formula & system & functional & remark & ionisation energy change ΔIE from the bare film (bulk band-edge reference, two-face average) [eV] \\
\hline
free-standing ZrO₂ slab (parent phase: non-polar orthorhombic Pbcn, orientation: (100), cation layers: 6) & planes indexed using lattice constants 5.0, 5.6, 5.2 Å, after adsorption of 1 H₂O on each face of the 29 Å² cell & r2SCAN+rVV10 & not checked against measurements; the Pbcn crystal isn't quite a minimum; the bare film is only metastable; sensitive to the arrangement of H & -0.64 \\
free-standing (100) slab of tetragonal (P42/nmc) Hf₀.₅Zr₀.₅O₂ with 8 cation layers & indexed with a = 3.6 Å, b = 3.6 Å, c = 5.2 Å, Hf and Zr on alternating planes, each surface with 1 NH in place of O per 37 Å² & HSE06 on r2SCAN+rVV10 geometries & not checked against measurements; the bare film is only metastable; it may have no barrier to the lower form; sensitive to the arrangement of H; only metastable & -0.71 \\
Pca2_1 HfO₂ (011) slab in vacuum (8 cation layers) & polar c axis, 1 O adsorbed as peroxide per 37 Å² cell on each surface & one-shot HSE06 on r2SCAN+rVV10 orbitals and geometries & not checked against measurements; the bare film is only metastable; it may have no barrier to the lower form; only metastable & 0.22 \\